DFT results

* o-HfO2 [Pca2_1, no. 29], magnesium substitutional on hafnium (Mg_{Hf}), charge -1, spin 1/2, about C1 symmetry, nucleus: Mg with 6 O at 2.10 to 2.22 Å, part of the defect, 2.11 Å from the atom with the most spin: hybrid DFT (HSE06) (remark: this charge is never the stable one; the electron may be partly the host's own; the isotropic part lacks core polarization) magnesium-25 hyperfine interaction along the principal axis of weakest coupling 2.14 MHz, ²⁵Mg HFC principal component Aii (middle in magnitude) 2.89 MHz, largest-magnitude ²⁵Mg A-tensor eigenvalue 2.90 MHz
* MgO, silver substitutional on magnesium (Ag_{Mg}), charge +2, spin 1/2, about D4h symmetry, nucleus: Mg with 6 O at 2.05 to 2.17 Å, 3.03 Å from the atom with the most spin, mean of 8 alike: hybrid DFT (HSE06) (remark: the isotropic part lacks core polarization) magnesium-25 hyperfine interaction along the principal axis of weakest coupling 0.56 MHz, ²⁵Mg HFC principal component Aii (middle in magnitude) 0.78 MHz, largest-magnitude ²⁵Mg A-tensor eigenvalue 0.89 MHz